Computed values

Sc2CuAl3 intermetallic (space group R-3m) by r²SCAN → CIELAB lightness L* 77, a* 1, CIELAB yellow-blue coordinate b* 5, metric chroma C*_ab 5
Pd3Zn7 intermetallic (space group C2/m) by r²SCAN → CIELAB lightness L* 82, a* 9, CIELAB yellow-blue coordinate b* 12, metric chroma C*_ab 15
La5NiSn2 intermetallic (space group Pbam) by r²SCAN → CIELAB lightness L* 76, a* 1, CIELAB yellow-blue coordinate b* 3, metric chroma C*_ab 3
ScAu4Al3 intermetallic (space group R-3m) by r²SCAN → CIELAB lightness L* 83, a* -1, CIELAB yellow-blue coordinate b* 2, metric chroma C*_ab 3